{"compound": "cubic GaP", "method": "GW (G₀W₀@PBE)", "calculated smallest direct gap [eV]": 2.587, "measured": "smallest direct gap = 2.78 eV (298 K, at zone centre)"}
{"compound": "fluorite-type BaCl₂", "system": "+1% uniaxial deformation along [001]", "method": "B3PW91", "calculated smallest direct gap [eV]": 7.428}